Calculated properties

V₁₀Ge₃Si₃ [Fmm2] by r2SCAN → mass density 6.35 g/cm3, energy relative to competing phases 0 meV per atom, atomisation energy per atom 5.06 eV atom⁻¹, density of states at the Fermi level 0.48 per eV per atom
Ru₈Ir [I4/mmm] by r2SCAN → mass density 12.97 g/cm3, energy relative to competing phases 468 meV per atom, atomisation energy per atom 5.95 eV atom⁻¹, density of states at the Fermi level 0.94 per eV per atom
antimony trifluoride [Ama2] by optB86b-vdW → mass density 4.64 g/cm3, energy relative to competing phases -102 meV per atom; vs experiment: density = 4.379 g/cm³ (orthorhombic, 294 K)
HfAsTe [Immm] by r2SCAN → mass density 9.37 g/cm3, energy relative to competing phases 22 meV per atom, atomisation energy per atom 4.73 eV atom⁻¹, density of states at the Fermi level 0.12 per eV per atom
Bi2AsS2 [C2/m] by r²SCAN+rVV10 → mass density 7.19 g/cm3, energy relative to competing phases 15 meV per atom, atomisation energy per atom 3.16 eV atom⁻¹
LaCO [C2/m] by r²SCAN+rVV10 → mass density 5.41 g/cm3, energy relative to competing phases 49 meV per atom, atomisation energy per atom 7.08 eV atom⁻¹
LaYO2(O2) [Cm] by r2SCAN → mass density 5.69 g/cm3, energy relative to competing phases 30 meV per atom
Li2Sn2Se3 [C2/c] by r2SCAN → mass density 4.60 g/cm3, energy relative to competing phases 45 meV per atom, atomisation energy per atom 3.29 eV atom⁻¹
HfTaNi₆ [P-6m2] by r2SCAN → mass density 12.05 g/cm3, energy relative to competing phases 14 meV per atom, atomisation energy per atom 5.69 eV atom⁻¹, density of states at the Fermi level 0.40 per eV per atom
TiIrO₄ [Cmmm] by r2SCAN → mass density 7.94 g/cm3, energy relative to competing phases 72 meV per atom, atomisation energy per atom 5.93 eV atom⁻¹, density of states at the Fermi level 0.38 per eV per atom
La₂MgAl₃ [R-3m] by r2SCAN → mass density 4.51 g/cm3, energy relative to competing phases 0 meV per atom, atomisation energy per atom 3.84 eV atom⁻¹, density of states at the Fermi level 0.52 per eV per atom
FeCo₅Ga₂ [P4/mmm] by r2SCAN → mass density 8.84 g/cm3, energy relative to competing phases -3 meV per atom, atomisation energy per atom 4.42 eV atom⁻¹, density of states at the Fermi level 0.28 per eV per atom